Computed values

Compound & Theory & Result \\
\hline
WS$_{2}$:Nb (N_Nb = 10^20.61 cm⁻³, T$_{growth}$ = 1100 °C, anion share = 0.8) & our DFT code (r2SCAN) & log₁₀ of the hole density in cm⁻³ 20.61; solute supersaturation Δμ -0.200 eV \\
4H-SiC, doped with 10^19.95 cm⁻³ Al, grown at 1900 °C with anion share 1 & VASP (PBEsol with hybrid band edges) & log₁₀ of the hole density in cm⁻³ 17.51; acceptor energy level 0.354 eV; solute supersaturation Δμ -0.0111 eV \\
beryllium-doped GaAs containing 20 mol% GaSb, with a dopant concentration of 10^18.16 cm⁻³, grown at 400 °C and anion share 0.55 & HSE (33% exact exchange) defect energies in mass action & log₁₀ of the hole density in cm⁻³ 18.16; solute supersaturation Δμ -0.254 eV \\
gallium-doped germanium with a dopant concentration of 10^20.35 cm⁻³, grown at 900 °C under a hydrogen partial pressure of 10^−3.5 bar & VASP (PBEsol with hybrid band edges) & log₁₀ of the hole density in cm⁻³ 20.35; log10 of the number of compensating elementary charges per cm³ 14.71 \\
CdTe, doped with 10^20.7 cm⁻³ Ag, grown at 300 °C with anion share 1 & our DFT code (r2SCAN) & log₁₀ of the hole density in cm⁻³ 19.87; log₁₀ of the solubility C$_{sol}$ in cm⁻³ 19.29; solute supersaturation Δμ 0.180 eV \\
GaP, doped with 10^17.1 cm⁻³ Zn, grown at 800 °C with anion share 0.75 and 10^−1 bar of hydrogen, annealed at 475 °C & VASP (PBEsol with hybrid band edges) & log₁₀ of the hole density in cm⁻³ 17.06; acceptor energy level 0.0451 eV; log10 of the number of compensating elementary charges per cm³ 15.18; solute supersaturation Δμ -0.743 eV \\
BP:Si (N_Si = 10^19.9 cm⁻³, T$_{growth}$ = 1100 °C, anion share = 0) & our DFT code (r2SCAN) & log₁₀ of the hole density in cm⁻³ 19.90; acceptor energy level 0.0762 eV; log₁₀ of the solubility C$_{sol}$ in cm⁻³ 19.48; solute supersaturation Δμ 0.229 eV \\
GaAs:Zn (N_Zn = 10^18.5 cm⁻³, T$_{growth}$ = 900 °C, anion share = 1) & our DFT code (r2SCAN) & log₁₀ of the hole density in cm⁻³ 18.49; solute supersaturation Δμ -0.892 eV \\
WSe2, doped with 10^20.7 cm⁻³ Nb, grown at 1100 °C with anion share 0.75 and 10^−4 bar of hydrogen, annealed at 675 °C & VASP (PBEsol) & log₁₀ of the hole density in cm⁻³ 20.70; acceptor energy level 0.0789 eV; log₁₀ of the solubility C$_{sol}$ in cm⁻³ 21.22; solute supersaturation Δμ -0.374 eV \\
GaSb with 20% AlSb, doped with 10^20.6 cm⁻³ Zn, grown at 700 °C with anion share 0.8 & VASP (PBEsol with hybrid band edges) & log₁₀ of the hole density in cm⁻³ 20.49; log10 of the number of compensating elementary charges per cm³ 19.59; solute supersaturation Δμ 0.110 eV \\
crystal of GaAs with magnesium doping of 10^17.05 per cm³, thermally annealed at 600 °C following 800 °C growth at anion share 0.7 under hydrogen at 10^−4 bar & VASP (PBEsol) & log₁₀ of the hole density in cm⁻³ 17.05; acceptor energy level 0.0202 eV; log10 of the number of compensating elementary charges per cm³ 14.55; solute supersaturation Δμ -0.770 eV \\
Ge–35% Si alloy grown at 750 °C with Ga and Sb concentrations of 10^20.12 and 10^20 cm⁻³ respectively & VASP (PBEsol with hybrid band edges) & log₁₀ of the hole density in cm⁻³ 19.50; log₁₀ of the solubility C$_{sol}$ in cm⁻³ 20.39; solute supersaturation Δμ -0.0258 eV \\
ZnTe:P (N_P = 10^16.5 cm⁻³, T$_{growth}$ = 900 °C, anion share = 0) & our DFT code (r2SCAN) & log₁₀ of the hole density in cm⁻³ 17.47; log10 of the number of compensating elementary charges per cm³ 12.82; solute supersaturation Δμ -1.50 eV \\
CuGaO$_{2}$:Li (N_Li = 10^20.7 cm⁻³, T$_{growth}$ = 1100 °C, anion share = 0.55, Cu share = 1) & VASP (PBEsol) & log₁₀ of the hole density in cm⁻³ 20.49; log10 of the number of compensating elementary charges per cm³ 17.18 \\
SnS:Ga (N_Ga = 10^17 cm⁻³, T$_{growth}$ = 400 °C, anion share = 1) & VASP (PBEsol) & log₁₀ of the hole density in cm⁻³ 19.38; log₁₀ of the solubility C$_{sol}$ in cm⁻³ 15.11; solute supersaturation Δμ 0.253 eV \\
10^20.11 cm⁻³ Al-doped Ge–5 at.% Si grown at a temperature of 550 °C & VASP (PBEsol) & log₁₀ of the hole density in cm⁻³ 20.11; log₁₀ of the solubility C$_{sol}$ in cm⁻³ 20.48; solute supersaturation Δμ -0.208 eV \\
SnSe:In (N_In = 10^19 cm⁻³, T$_{growth}$ = 500 °C, anion share = 1) & VASP (PBEsol) & log₁₀ of the hole density in cm⁻³ 20.10; acceptor energy level 0.0284 eV; log₁₀ of the solubility C$_{sol}$ in cm⁻³ 19.90; solute supersaturation Δμ -0.166 eV \\
GaAs:Be (N_Be = 10^18.33 cm⁻³, T$_{growth}$ = 500 °C, anion share = 0.8) & VASP (PBEsol) & log₁₀ of the hole density in cm⁻³ 18.33; log10 of the number of compensating elementary charges per cm³ 12.76; log₁₀ of the solubility C$_{sol}$ in cm⁻³ 20.43; solute supersaturation Δμ -0.694 eV \\
GaSb with 25% AlSb, doped with 10^20.53 cm⁻³ Zn, grown at 700 °C with anion share 1 & VASP (PBEsol with hybrid band edges) & log₁₀ of the hole density in cm⁻³ 20.45; acceptor energy level 0.0164 eV; solute supersaturation Δμ 0.0526 eV \\
CuInSe$_{2}$:Cd (N_Cd = 10^20.1 cm⁻³, T$_{growth}$ = 950 °C, anion share = 0.95, Cu share = 1) & HSE (33% exact exchange) defect energies with mass action & log₁₀ of the hole density in cm⁻³ 19.89; log10 of the number of compensating elementary charges per cm³ 19.59; solute supersaturation Δμ -0.163 eV \\
ZnTe, doped with 10^19.3 cm⁻³ P, grown at 1000 °C with anion share 0.33 & HSE (33% exchange) defect energies with mass action & log₁₀ of the hole density in cm⁻³ 19.30; log10 of the number of compensating elementary charges per cm³ 16.95; solute supersaturation Δμ -0.110 eV \\
CuGaS$_{2}$:Be (N_Be = 10^19.5 cm⁻³, T$_{growth}$ = 950 °C, anion share = 1, Cu share = 1) & our DFT code (r2SCAN) & log₁₀ of the hole density in cm⁻³ 21.02; log10 of the number of compensating elementary charges per cm³ 17.21; solute supersaturation Δμ -0.449 eV \\
boron-doped silicon grown at 900 °C with a dopant concentration of 10^19.23 cm⁻³ & VASP (PBEsol with hybrid band edges) & log₁₀ of the hole density in cm⁻³ 19.23; solute supersaturation Δμ -0.0562 eV \\
copper-doped CdTe containing 50 mol% ZnTe, with a dopant concentration of 10^17.25 cm⁻³, grown at 800 °C and anion share 0.85 & our DFT code (r2SCAN) & log₁₀ of the hole density in cm⁻³ 18.52; log10 of the number of compensating elementary charges per cm³ 12.59; log₁₀ of the solubility C$_{sol}$ in cm⁻³ 20.42; solute supersaturation Δμ -1.08 eV \\